Crystal & Symmetry & Method & Result \\
\hline
BaSr2TcO6 & Pc & r²SCAN & magnetic polarization J 0.077 T; spin polarization P at the Fermi energy 100 % \\
Ti6Sb2N & P-3m1 & r²SCAN & magnetic polarization J 0.025 T; spin polarization P at the Fermi energy -6 % \\
CuNiCr4Se8 & F-43m & r²SCAN & magnetic polarization J 0.39 T; spin polarization P at the Fermi energy 61 % \\
PtCrGeO6 & P42nm & r²SCAN & magnetic polarization J 0.26 T \\
CuHfF6 & Fm-3m & r²SCAN & magnetic polarization J 0.091 T \\
RbPaCl14 (rubidium protactinium chloride) & P1, triclinic & r2SCAN+rVV10 & magnetic polarization J 0.050 T \\
CuNiV4O12 (copper nickel vanadium oxide) & C2, monoclinic & r2SCAN+U & magnetic polarization J 0.15 T \\
V-Ni-Pt compound VNi3Pt & Cm, monoclinic & r²SCAN & magnetic polarization J 0.20 T; spin polarization P at the Fermi energy -51 % \\
Zr-Mn compound Zr2Mn3 & Fdd2, orthorhombic & r²SCAN & magnetic polarization J 1.05 T; spin polarization P at the Fermi energy 6 % \\
CaEuV2O8 (calcium europium vanadium oxide) & I-4m2, tetragonal & r²SCAN & magnetic polarization J 0.35 T; spin polarization P at the Fermi energy 100 % \\
Sc-Ru compound ScRu2 & Fd-3m, cubic & r²SCAN & magnetic polarization J 0.071 T; spin polarization P at the Fermi energy -40 % \\
Ni-Pt-Cu compound Ni2Pt5Cu2 & C2/m, monoclinic & r²SCAN & magnetic polarization J 0.31 T; spin polarization P at the Fermi energy -51 % \\
Ba-Ga compound Ba5Ga3 & I4/mcm, tetragonal & r²SCAN & magnetic polarization J 0.028 T; spin polarization P at the Fermi energy 73 % \\
Fe-Co-Al compound Fe6CoAl & Cmmm, orthorhombic & r²SCAN & magnetic polarization J 2.16 T; spin polarization P at the Fermi energy -17 % \\
BaCaMg2Ni & P4/mmm & r²SCAN & magnetic polarization J 0.059 T; spin polarization P at the Fermi energy 11 % \\
Mn-Al compound Mn3Al5 & I4/mmm, tetragonal & r²SCAN & magnetic polarization J 0.29 T; spin polarization P at the Fermi energy -24 % \\